Calculated properties

With DFT-r2SCAN, we obtain for interstitially incorporated Ni in amorphous ZrO2 (charge +3, mean over cells' lowest sites) (remark: this method missed its lab check; a learned potential made the glass) a minimum interatomic distance to Ni of 1.83 Å.